Calculated properties

* CaCl2-type platinic oxide: r²SCAN calculated minimum vertical band gap 1.098 eV